First-principles data

| compound | space group | system | method | remark | result |
|---|---|---|---|---|---|
| Zn₃SSeTe | Imm2 | -1.5% uniaxial strain along [010] | HSE06@PBE | - | calculated lowest direct bandgap 1.900 eV |
| FeZn<sub>6</sub> | Fm-3m | spins ferromagnetic | HSE06 | doubtful: it includes the strain energy of another functional's geometry | ΔE<sub>f</sub> 0.09 eV/atom |